First-principles data

HSE06 on r2SCAN geometries gives diamond-structure Ge (Fd-3m) in which In replaces 1.85% of the atoms (N_In = 8.1×10²⁰ cm⁻³) (periodic array of neutral dopants, at the undoped r2SCAN lattice, no spin-orbit coupling, conduction band edge taken at L) (remark: this method missed its lab check) a Burstein–Moss shift of the undoped host at the same hole concentration in the rigid-band approximation of 0.669 eV, an optical m* (undoped host, RBA, same hole density p) of 0.296 mₑ and an unscreened plasma energy E_p for an equal density of holes in the frozen band structure of the undoped crystal of 1.94 eV.

transition-state theory on HSE06-D3(BJ)//r2SCAN+rVV10 predicts that the reaction Si2Cl6(g) → Si2Cl5* + Cl* (dissociative adsorption) at two bonded surface atoms (bare Si and bare Si) on silicon (110) passivated with hydrogen except at the sites involved (1.25 nm² cell) (remark: r2SCAN+rVV10 missed its lab check on barriers) has a base-10 logarithm of the forward reaction rate constant (s⁻¹) from the adsorbed complex at 800 °C of 10.6 and a base-10 logarithm of the forward reaction rate constant (s⁻¹) from the adsorbed complex at 1000 °C of 10.8.

CCSD(T)//PBE0-D3(BJ) predicts that the gas-phase reaction TeCl2 + H2O → TeCl(OH) + HCl (remark: not checked against measurements; the barrier from the reactants' complex may be much higher) has an enthalpy of activation, ΔH‡, at T = 298 K for a single step, with separated reactants as the zero of enthalpy of 57.3 kJ mol⁻¹.

r²SCAN predicts that Ag at the Σ13 (510)[001] symmetric tilt grain boundary in fcc Cu (substituting for Cu 1.2 Å from the boundary plane, one solute atom per 0.98 nm²) (remark: this method missed its lab check) has an impurity segregation energy with respect to the substitutional position in bulk Cu (negative = attractive) of -0.17 eV.